{"compound": "a bilayer of α-In2Se3-type Ga2Te3 (fourfold side up) on α-In2Se3-type Ga2Te3 (fourfold side down) midway between AbBcA BcAaB and AbBcA CaBbC stacking", "system": "sites lettered from the bottom, anions in capitals", "method": "r2SCAN+rVV10", "remark": "not checked against measurements; a layer's own planes slip at some shifts, so it may keep its form only by symmetry", "energy of this stacking minus that of AbBcA BcAaB stacking [meV per unit cell]": 18.65, "vdW gap d_vdW (atomic plane to atomic plane) [angstrom]": 3.414}